DFT results

Formula  Symmetry  Case  Theory  Remark  Enthalpy difference with respect to the I4̄3d structure [meV/atom]
Si₃N₄  P6₃/m, No. 176  20 GPa, relaxed from P63/m  r2SCAN meta-GGA  doubtful: it includes the strain energy of another functional's geometry  -0.310